Computed values

Calculations on alpha-NiMoO4 (C2/m) with optB88-vdW yield a theoretical maximum gap around the Fermi energy of 1.087 eV and a theoretical highest occupied to lowest unoccupied eigenvalue gap of 1.087 eV. Experiment gives it a band gap of 2.2 eV.
With HSE, we obtain for a neutral missing N atom (v_N) (site 5 of 5) in ordered Ga0.2Al0.8N (Cm) (50-atom cell) a theoretical maximum gap around the Fermi energy of 2.940 eV, a theoretical highest occupied to lowest unoccupied eigenvalue gap of 0.539 eV, a total spin moment per cell of 1 μB and a highest spin moment of any atom of 0.078 μB.
Calculations on MgMnO2 (C2/m) with DD-RSH-CAM yield a theoretical maximum gap around the Fermi energy of 5.165 eV, a theoretical highest occupied to lowest unoccupied eigenvalue gap of 5.165 eV and a highest spin moment of any atom of 4.527 μB.
Calculations on InGa5P3As3 (Pmm2) with HSE yield a theoretical maximum gap around the Fermi energy of 1.741 eV and a theoretical highest occupied to lowest unoccupied eigenvalue gap of 1.741 eV.
With HSE, we obtain for an Al dopant on a Sn site (Al_Sn) in Cu2CdSnS3Se (Cm) (1 in 4) a theoretical maximum gap around the Fermi energy of 1.215 eV and a theoretical highest occupied to lowest unoccupied eigenvalue gap of 0.000 eV.
Calculations on an Al dopant on a Cd site (Al_Cd) (next to 2 S, 1 Se and 1 Te) in Cd6S4SeTe (P1) (1 in 12) with mBEEF yield a theoretical maximum gap around the Fermi energy of 0.909 eV and a theoretical highest occupied to lowest unoccupied eigenvalue gap of 0.000 eV.
Calculations on a Pd dopant on a Si site (Pd_Si) in MgCu2SiS4 (Pmn2_1) (1 in 4) with HSE yield a theoretical maximum gap around the Fermi energy of 1.831 eV and a theoretical highest occupied to lowest unoccupied eigenvalue gap of 0.643 eV. As measured, undoped MgCu2SiS4 (orthorhombic, Pmn21) has a band gap of 3.2 eV.
Calculations on Ta substituting for Sn in Ag2ZnSnS4 (I-42m) (1 in 4) with SOGGA yield a theoretical maximum gap around the Fermi energy of 0.483 eV and a theoretical highest occupied to lowest unoccupied eigenvalue gap of 0.000 eV.
Calculations on a P dopant on a Se site (P_Se) (site 5 of 5) in Hf4ZrS5Se5 (Cm) (1 in 10) with rVV10 yield a theoretical maximum gap around the Fermi energy of 0.629 eV and a theoretical highest occupied to lowest unoccupied eigenvalue gap of 0.000 eV.
Calculations on a P dopant on an O site (P_O) (next to 1 Cd and 3 Zn) in Mg2CdZnO4 (P3m1) (1 in 16) with LMBJ yield a theoretical maximum gap around the Fermi energy of 2.265 eV and a theoretical highest occupied to lowest unoccupied eigenvalue gap of 0.000 eV.
With MS0, we obtain for a neutral Ge-on-Sn antisite (Ge_Sn) (site 1 of 2) in Sn2Ge6Se7Te (Pm) (32-atom cell) a theoretical maximum gap around the Fermi energy of 0.919 eV and a theoretical highest occupied to lowest unoccupied eigenvalue gap of 0.919 eV.
Calculations on Li4NbFe3O12 (P2) with HSE12 (remark: not the ground state) yield a theoretical maximum gap around the Fermi energy of 1.360 eV, a theoretical highest occupied to lowest unoccupied eigenvalue gap of 1.360 eV and a highest spin moment of any atom of 2.882 μB.